DFT results

Task: estimate the optB88-vdW//rev-vdW-DF2 result for CH2CH2OH adsorbed on Mo(110) precovered with 2.7 CH2CHCH2 per nm² (1.12 nm² cell) (remark: the same calculation in rev-vdW-DF2 missed its lab check on clean surfaces).
Answer: ΔEf (vs. CH4(g), H2O(g), H2(g)) 1.27 eV and change in adsorption energy relative to the clean surface (positive = weaker binding) 0.39 eV

Q: What does DFT-r2SCAN give for an O vacancy near the interface of GeO2 on Ge(001) (3.5 Å into the amorphous GeO2 from interface 2, at a site bonded to 2 Ge, Fermi level at the VBM of Ge, against O2 molecules) (remark: one site in one model; not checked against measurements)?
A: The E^f (q = +2) is 5.54 eV, the E^f (q = +1) is 4.88 eV, the E^f (q = 0) is 3.82 eV, the E^f (q = -1) is 4.42 eV and the E^f (q = -2) is 5.27 eV.

Task: estimate the DFT-HSE06 result for interstitial F in a-InGaZnO4 at a reduced density of 5.24 g/cm³ (fluoride site in the -1 state, F bound to 2 Zn (1.96, 1.98 Å), EF at the CB edge, ref. ½F2) (remark: a learned potential made the glass; not checked against measurements; one site in one model).
Answer: defect formation energy E^f[X^q] for q = -1 -3.55 eV

Task: estimate the rev-vdW-DF2 result for Ru(10-11) with adsorbed CH3C(C)C(C)CH3 (remark: this method missed its lab check).
Answer: formation energy relative to CH4(g) and H2(g) 3.57 eV

Q: What does r²SCAN+rVV10//rev-vdW-DF2 give for CCHCHCHC surface species on an Al3Ta(110) slab with aluminum termination (remark: the same calculation in rev-vdW-DF2 missed its lab check)?
A: The formation energy relative to CH4(g) and H2(g) is 7.42 eV.

Q: What does RPBE//rev-vdW-DF2 give for BH2 on Rh(111) with 23.8 preadsorbed B atoms per nm² (in-plane cell area 1.01 nm²) (remark: the same calculation in rev-vdW-DF2 missed its lab check on clean surfaces; the surface itself rearranges; the layer rearranges into a lower form than its reference; an adsorbed state may be short-lived; the layer has a lower arrangement that the search missed)?
A: The formation energy relative to BH3(g) and H2(g) is -1.02 eV and the change in adsorption energy relative to the clean surface (positive = weaker binding) is 0.81 eV.

Task: estimate the optB88-vdW//rev-vdW-DF2 result for Pt(111) with adsorbed CH3CO (remark: the same calculation in rev-vdW-DF2 missed its lab check).
Answer: ΔEf (vs. CH4(g), H2O(g), H2(g)) 1.49 eV

Task: estimate the rev-vdW-DF2 result for Ni(111) with adsorbed HCO (remark: this method missed its lab check).
Answer: ΔEf (vs. CH4(g), H2O(g), H2(g)) 1.47 eV

Task: estimate the optB88-vdW//rev-vdW-DF2 result for W(110) with adsorbed W(CH3)Br (remark: the same calculation in rev-vdW-DF2 missed its lab check).
Answer: formation energy (reference phases: W(s), HBr(g), CH4(g), H2(g)) -1.23 eV

Task: estimate the r²SCAN+rVV10//rev-vdW-DF2 result for SiN(CH3)2 adsorbed on Si-terminated tetragonal WSi2(112) (remark: the same calculation in rev-vdW-DF2 missed its lab check).
Answer: formation energy w.r.t. CH4(g) + NH3(g) + SiH4(g) + H2(g) 1.11 eV

Task: estimate the r²SCAN+rVV10//rev-vdW-DF2 result for CH3N adsorbed on Si-terminated hexagonal MoSi2(10-11) (remark: the same calculation in rev-vdW-DF2 missed its lab check).
Answer: ΔEf (vs. CH4(g), NH3(g), H2(g)) 0.30 eV

Q: What does rev-vdW-DF2 give for Ir(C2H4)2Cp adsorbed on Ir(211) (remark: this method missed its lab check; some starts fell apart, so it may be short-lived)?
A: The formation energy (against Ir(C2H4)2Cp(g)) is -3.67 eV and the E_form (ref. Ir(s), CH4(g), H2(g)) is 7.12 eV.